We ran r²SCAN on an In atom (with a share of the trapped electrons; neighbours O at 2.08, 2.10, 2.17 and 2.27 Å; nearest metal In at 2.77 Å; 3.09 Å from the defect) at interstitial H (charge -1; as a hydroxyl; nearest metals Zn at 2.4 Å, Zn at 2.5 Å, In at 2.7 Å, In at 2.8 Å and In at 3.0 Å) in amorphous In-Zn-O with In:Zn = 2:1 (remark: such values missed their lab check, which had only other elements; a learned potential made the glass; metals trap two of the electrons, and in HSE06 such forms are almost never as stable as charge +1; includes a lasting rearrangement of the glass) and found that its ¹¹⁵In NMR quadrupolar coupling parameter C_Q is 143 MHz and its quadrupolar asymmetry parameter η_Q is 0.09.

When an In atom (bonded to 5 O; to 6 O without the defect; 2.71 Å from the defect) at interstitial H (charge -1; as H on metal; nearest metals In at 1.7 Å, In at 1.8 Å, In at 2.7 Å, Zn at 3.4 Å and Zn at 3.6 Å) in amorphous In-Zn oxide (In:Zn = 5:1) is calculated with HSE06 on r2SCAN geometries (remark: such values missed their lab check, which had only other elements; a learned potential made the glass; usually not the lowest form at this charge), the ¹¹⁵In NMR quadrupolar coupling parameter C_Q is 141 MHz.

When an In atom (bonded to 7 O; to 6 O without the defect; 3.50 Å from the defect) at interstitial H (charge -1; as a hydroxyl; nearest metals In at 2.5 Å, Ga at 2.7 Å, In at 2.8 Å, In at 2.8 Å and Ga at 2.9 Å) in amorphous In-Ga-O with In:Ga = 2:1 is calculated with r²SCAN (remark: such values missed their lab check, which had only other elements; a learned potential made the glass; it may ionize in a larger cell; metals trap two of the electrons, and in HSE06 such forms are almost never as stable as charge +1; includes a lasting rearrangement of the glass), the ¹¹⁵In NMR quadrupolar coupling parameter C_Q is 172 MHz and the quadrupolar asymmetry parameter η_Q is 0.41.